DFT results

Task: estimate the vdW-DF3-opt1 result for Cu6AlAg (Cmmm) (remark: doubtful: the k-mesh, or the interpolation on it, may be too coarse).
Answer: average DOS within approximately ±0.4 eV of the Fermi level 0.276 states/eV per atom

Q: What does GFN1-xTB (tight binding) give for Sb at the W position (Sb_{W}) (site 1 of 3) in W₃NbSe₇Te (P3m1, No. 156) (substitution level 1/9)?
A: The average DOS within approximately ±0.4 eV of the Fermi level is 0.435 states/eV per atom.

Task: estimate the HSE06 result for GaWSrO₅ (C2/c, No. 15).
Answer: average DOS within approximately ±0.4 eV of the Fermi level 0.205 states/eV per atom

Task: estimate the r2SCAN result for Mn₆Cr₂ZrHf₃ (R3m, No. 160) (remark: doubtful).
Answer: average DOS within approximately ±0.4 eV of the Fermi level 0.614 states/eV per atom, spin polarisation near the Fermi level 9.30 % and maximum site-projected spin moment 2.097 Bohr magnetons

Q: What does r2SCAN+rVV10 give for Nb substituting for Mn in MnSn2 (I4/mcm) (1 in 8)?
A: The average DOS within approximately ±0.4 eV of the Fermi level is 0.591 states/eV per atom, the spin polarisation near the Fermi level is -21.47 %, the net magnetic moment of the simulation cell (spin only) is 20.66 Bohr magnetons and the maximum site-projected spin moment is 3.569 Bohr magnetons.

Q: What does r2SCAN give for a neutral Rh-on-Pd antisite (site 1 of 3) in Ca4RhPd3 (P4/mmm) (32-atom cell)?
A: The average DOS within approximately ±0.4 eV of the Fermi level is 0.384 states/eV per atom.

Task: estimate the r2SCAN result for Cu2PbTe3 (Cm).
Answer: average DOS within approximately ±0.4 eV of the Fermi level 0.514 states/eV per atom

Task: estimate the r2SCAN result for Bi at the As position (Bi_{As}) (next to 4 Y and 2 Zr) in ZrY₃As₄ (Cmmm, No. 65) (substitution level 1/16).
Answer: average DOS within approximately ±0.4 eV of the Fermi level 0.256 states/eV per atom

Q: What does r2SCAN+SOC give for Ge at the Ir position (Ge_{Ir}) in tetragonal IrV (substitution level 1/16)?
A: The average DOS within approximately ±0.4 eV of the Fermi level is 0.930 states/eV per atom.

Task: estimate the optB86b-vdW result for a neutral vacancy on the Zn sublattice (V_{Zn}) (site 1 of 3) in Zn₆Ag₆Sr (C2/m, No. 12) (26-atom supercell).
Answer: average DOS within approximately ±0.4 eV of the Fermi level 0.346 states/eV per atom

Task: estimate the rVV10 result for Sb substituting for V in VPt2S6 (P-3m1) (1 in 4).
Answer: average DOS within approximately ±0.4 eV of the Fermi level 0.354 states/eV per atom, spin polarisation near the Fermi level 56.02 %, net magnetic moment of the simulation cell (spin only) 2.249 Bohr magnetons and maximum site-projected spin moment 0.904 Bohr magnetons

Task: estimate the r2SCAN+D3(BJ) result for a neutral native Ta interstitial (Taᵢ) in Sn₂TaBa₃O₉ (P4/mmm, No. 123) (30-atom supercell).
Answer: average DOS within approximately ±0.4 eV of the Fermi level 0.069 states/eV per atom

Task: estimate the r2SCAN+rVV10 result for a neutral native N interstitial (Nᵢ) in Zr₃N₂S (P6₃/mmc, No. 194) (48-atom supercell).
Answer: average DOS within approximately ±0.4 eV of the Fermi level 0.318 states/eV per atom

Task: estimate the r2SCAN+SOC result for Mg substituting for Pt in Pt (Fm-3m) (1 in 27).
Answer: average DOS within approximately ±0.4 eV of the Fermi level 1.213 states/eV per atom

Q: What does r2SCAN+rVV10 give for Ni at the Rh position (Ni_{Rh}) in PtRh₂Mg₆ (P3̄m1, No. 164) (substitution level 1/8)?
A: The average DOS within approximately ±0.4 eV of the Fermi level is 0.326 states/eV per atom.

Q: What does PBEsol give for Sb at the Ge position (Sb_{Ge}) (site 1 of 2) in Co₂UGe₂ (Cmmm, No. 65) (substitution level 1/12)?
A: The average DOS within approximately ±0.4 eV of the Fermi level is 1.647 states/eV per atom, the spin polarisation near the Fermi level is 3.41 %, the net magnetic moment of the simulation cell (spin only) is 6.974 Bohr magnetons and the maximum site-projected spin moment is 1.723 Bohr magnetons.

Task: estimate the HISS result for F at the S position (F_{S}) in NiAs-type titanium(II) sulfide (substitution level 1/18).
Answer: average DOS within approximately ±0.4 eV of the Fermi level 0.362 states/eV per atom

Q: What does r2SCAN give for Ga at the Sn position (Ga_{Sn}) (site 2 of 3) in Sn₈IrLa₂ (Cmmm, No. 65) (substitution level 1/24)?
A: The average DOS within approximately ±0.4 eV of the Fermi level is 0.377 states/eV per atom.

Q: What does TM give for Ni6Sn4InBi (Amm2)?
A: The average DOS within approximately ±0.4 eV of the Fermi level is 0.519 states/eV per atom.

Task: estimate the r2SCAN result for Pt at the Au position (Pt_{Au}) (site 2 of 3) in CuAu₃ (C2/m, No. 12) (substitution level 1/24).
Answer: average DOS within approximately ±0.4 eV of the Fermi level 0.281 states/eV per atom

Task: estimate the vdW-DF result for As at the O position (As_{O}) (next to 2 Cu) in CuBa₂O₃ (Immm, No. 71) (substitution level 1/15).
Answer: average DOS within approximately ±0.4 eV of the Fermi level 0.207 states/eV per atom

Q: What does HSE06 give for a neutral Sn vacancy in Ag7Sn (Fm-3m) (32-atom cell)?
A: The average DOS within approximately ±0.4 eV of the Fermi level is 0.245 states/eV per atom.

Task: estimate the PBEsol result for a neutral vacancy on the Hf sublattice (V_{Hf}) in Mo₂TiHfN₂ (Pm, No. 6) (24-atom supercell).
Answer: average DOS within approximately ±0.4 eV of the Fermi level 0.442 states/eV per atom

Task: estimate the HSE12s result for Sb at the Ge position (Sb_{Ge}) (site 2 of 2) in Rh₂CaBaGe₂ (P4mm, No. 99) (substitution level 1/8) (remark: doubtful: the average over energy may be far from the value at the Fermi level itself, and can even change the other way).
Answer: average DOS within approximately ±0.4 eV of the Fermi level 0.396 states/eV per atom

Q: What does optB86b-vdW give for Ti2Pt2S3Se5 (Pm)?
A: The average DOS within approximately ±0.4 eV of the Fermi level is 0.278 states/eV per atom.

Task: estimate the N12 result for Mn at the vanadium position (Mn_{V}) in MoVTa₂C₂ (P3m1, No. 156) (substitution level 1/4) (remark: doubtful: the average over energy may be far from the value at the Fermi level itself, and can even change the other way).
Answer: average DOS within approximately ±0.4 eV of the Fermi level 0.480 states/eV per atom

Q: What does vdW-DF3-opt1 give for Bi at the Ge position (Bi_{Ge}) (next to 2 Ge, 3 Si and 5 W) in MoW₄Ge₅Si₅ (P1, No. 1) (substitution level 1/10)?
A: The average DOS within approximately ±0.4 eV of the Fermi level is 0.213 states/eV per atom.

Task: estimate the SCAN+rVV10 result for a neutral Al vacancy (next to 11 Al and 1 Ge) in Al8Ge (I4/mmm) (27-atom cell) (remark: doubtful).
Answer: average DOS within approximately ±0.4 eV of the Fermi level 0.400 states/eV per atom

Q: What does PBEsol give for Au₂Pd₆Nb (Immm, No. 71)?
A: The average DOS within approximately ±0.4 eV of the Fermi level is 0.506 states/eV per atom and the NbPd₈–NbAu₈ mixing energy (I4/mmm endmembers as reference) is -77.44 meV atom⁻¹.

Task: estimate the r2SCAN result for a neutral Ru-on-Pt antisite in RuPt (P4/nmm) (36-atom cell).
Answer: average DOS within approximately ±0.4 eV of the Fermi level 0.936 states/eV per atom

Task: estimate the r2SCAN result for Zn substituting for Fe in FeRh2Pt9 (P4/mmm) (1 in 4).
Answer: average DOS within approximately ±0.4 eV of the Fermi level 1.161 states/eV per atom, spin polarisation near the Fermi level -2.91 %, net magnetic moment of the simulation cell (spin only) 22.08 Bohr magnetons and maximum site-projected spin moment 3.589 Bohr magnetons

Q: What does MS-B86bl give for V substituting for Mo in MoAl5 (R-3c) (1 in 8)?
A: The average DOS within approximately ±0.4 eV of the Fermi level is 0.245 states/eV per atom.